| Crystal | Case | Functional | Result |
|---|---|---|---|
| first transition state in the aqueous cleavage of the Si-Si bond of SiH-Si at a corner of a ten-atom cage cut from silicon and capped with H, as on a (111) face (a cluster model of silicon) by HF2⁻ with NH4⁺ | 3 further explicit waters, etchant at 1 mol/L, its parts already together, associative path; at this point: Si-F forms and 2 H transfers | ωB97M-V/SMD//B3LYP-D4 | Wiberg index of the scissile Si–Si bond to the leaving group 0.83; q_IAO(central Si) 0.29 e; IAO atomic charge on the departing Si atom 0.08 e; forming-bond Si–F Wiberg index 0.20 |
| the first intermediate in the aqueous cleavage of the Si-Si bond of SiH3-SiH3 (a cluster model of silicon) by HF2⁻ | 4 further explicit waters, etchant at 1 mol/L, associative path; at this point: adduct | ωB97M-V/SMD//B3LYP-D4 | Wiberg index of the scissile Si–Si bond to the leaving group 0.86; q_IAO(central Si) 0.63 e; IAO atomic charge on the departing Si atom 0.22 e; WBI of the newly formed Si–F bond 0.27 |
| second transition state in the aqueous oxidation of the Si-Si bond of SiH(OH)2-SiH3 (a cluster model of silicon) by H2O2 with NH3 | 3 further explicit waters, etchant at 1 mol/L, its parts already together, multistep oxidation; at this point: Si-O forms, Si-Si breaks, O-O breaks and 2 H transfers | ωB97M-V/SMD//B3LYP-D4 | Wiberg index of the scissile Si–Si bond to the leaving group 0.68; q_IAO(central Si) 1.33 e; IAO atomic charge on the departing Si atom 0.25 e |
| INT1 for the aqueous OH⁻ cleavage of Si-Si in SiH(SiH₃)₂-SiH₃ (cluster model of silicon) | no further explicit waters, etchant at 1 mol/L, associative path; at this point: adduct | ωB97M-V/SMD//B3LYP-D4 | Wiberg index of the scissile Si–Si bond to the leaving group 0.44; q_IAO(central Si) 0.55 e; IAO atomic charge on the departing Si atom -0.05 e; WBI of the newly formed Si–O bond 0.54 |
| the first transition state in the aqueous cleavage of the Si-Si bond of SiH3-SiH3 (a cluster model of silicon) by HF2⁻ | 2 further explicit waters, etchant at 1 mol/L, associative path; at this point: Si-F forms | ωB97M-V/SMD//B3LYP-D4 | Wiberg index of the scissile Si–Si bond to the leaving group 0.99; q_IAO(central Si) 0.50 e; IAO atomic charge on the departing Si atom 0.35 e; forming-bond Si–F Wiberg index 0.20 |
| first intermediate in the aqueous cleavage of the Si-Si bond of Si(OH)2-Si on an edge of a ten-atom cage cut from silicon and capped with H, as on a (100) face (a cluster model of silicon) by water (helped by H3PO4) | 3 further explicit waters, etchant at 1 mol/L, associative path; at this point: adduct | ωB97M-V/SMD//B3LYP-D4 | Wiberg index of the scissile Si–Si bond to the leaving group 0.79; q_IAO(central Si) 1.19 e; IAO atomic charge on the departing Si atom -0.14 e |
| the second transition state in the aqueous cleavage of the Si-Si bond of SiF3-Si(SiH3)2GeH3 (a cluster model of SiGe) by HF | 3 further explicit waters, etchant at 1 mol/L, associative path; at this point: Si-O forms | ωB97M-V/SMD//B3LYP-D4 | Wiberg index of the scissile Si–Si bond to the leaving group 0.84; q_IAO(central Si) 1.72 e; IAO atomic charge on the departing Si atom -0.22 e; forming-bond Si–O Wiberg index 0.09 |
| first transition state in the aqueous cleavage of the Si-Si bond of SiH2-SiH2 in the ring SiH2(SiH2)5 (a cluster model of amorphous silicon) by HF | 3 further explicit waters, etchant at 1 mol/L, associative path; at this point: Si-F forms and 2 H transfers | ωB97M-V/SMD//B3LYP-D4 | Wiberg index of the scissile Si–Si bond to the leaving group 0.83; q_IAO(central Si) 0.47 e; IAO atomic charge on the departing Si atom 0.07 e; forming-bond Si–F Wiberg index 0.25 |
| second transition state in the aqueous cleavage of the Si-Si bond of SiH(OH)2-SiH3 (a cluster model of silicon) by HF2⁻ with NH4⁺ | 3 further explicit waters, etchant at 1 mol/L, its parts already together, associative path; at this point: Si-Si breaks | ωB97M-V/SMD//B3LYP-D4 | Wiberg index of the scissile Si–Si bond to the leaving group 0.27; q_IAO(central Si) 1.63 e; IAO atomic charge on the departing Si atom -0.23 e |
| the second transition state in the aqueous cleavage of the Si-Si bond of SiF3-SiH2CH3 (a cluster model of carbon-doped silicon) by HF2⁻ | 3 further explicit waters, etchant at 1 mol/L, associative path; at this point: Si-F forms and H transfer | ωB97M-V/SMD//B3LYP-D4 | Wiberg index of the scissile Si–Si bond to the leaving group 0.87; q_IAO(central Si) 1.65 e; IAO atomic charge on the departing Si atom 0.51 e; forming-bond Si–F Wiberg index 0.17 |
| second intermediate in the aqueous cleavage of the Si-Si bond of SiF3-SiF3 (a cluster model of silicon) by water | 3 further explicit waters, in pure water, associative path; at this point: adduct | ωB97M-V/SMD//B3LYP-D4 | Wiberg index of the scissile Si–Si bond to the leaving group 0.80; q_IAO(central Si) 1.64 e; IAO atomic charge on the departing Si atom 1.55 e; WBI of the newly formed Si–O bond 0.68 |
| second transition state in the aqueous cleavage of the Si-Si bond of SiH(SiH₃)₂-SiH₃ (a cluster model of silicon) by HF | 4 further explicit waters, etchant at 1 mol/L, associative path; at this point: Si-Si breaks and H transfer | ωB97M-V/SMD//B3LYP-D4 | Wiberg index of the scissile Si–Si bond to the leaving group 0.08; q_IAO(central Si) 0.69 e; IAO atomic charge on the departing Si atom -0.10 e |